Calculated properties

| formula | space group | system | method | remark | result |
|---|---|---|---|---|---|
| KOsTeO6 | P312 | - | DFT-r2SCAN | - | Os NQCC (absolute value) 184 MHz; highest Os NQR frequency 92.3 MHz |
| IrNi15Zn4 | P4/mmm, tetragonal | - | r²SCAN+SOC | - | orbital magnetic moment of iridium with spins along c 0.094 μ_B; orbital magnetic moment of iridium with spins along the a axis 0.127 μ_B |
| quadruple perovskite CaCu3Mn4O12 | Im-3, cubic | at T = 600 K | r²SCAN+U | - | phonon frequency at which cumulative κ_lat reaches 50% of the total 84 1/cm; phonon frequency at which cumulative κ_lat reaches 90% of the total 261 1/cm |
| Al12CoMn | Amm2, orthorhombic | - | DFT-r2SCAN | - | mean Bader charge on manganese atoms -4.48 e |
| F5Np | I4/m, tetragonal | - | r²SCAN+rVV10 | - | mean Bader charge on neptunium atoms 3.04 e; mean Bader charge on fluorine atoms -0.61 e |
| BaF10Te2 | C2/c, monoclinic | lanthanum atom occupying a barium lattice site, in the growth limit that most favours this defect | r²SCAN+rVV10 with HSE06 band edges | - | formation energy (charge +1, Fermi level at VBM) -2.30 eV; formation energy (charge 0, Fermi level at VBM) 2.27 eV; formation energy (charge -1, Fermi level at VBM) 6.55 eV |
| SrCaSe2 | P4/nmm | interstitial Sr | r²SCAN+rVV10 with HSE06 band edges | further charges may be stable | Ec − ε(2+/1+) 0.10 eV |
| FeK2O8P2 | P-3, trigonal | - | r²SCAN+SOC | - | magnetocrystalline anisotropy K 0.25 MJ/m³; E_MAE 0.30 meV per magnetic atom |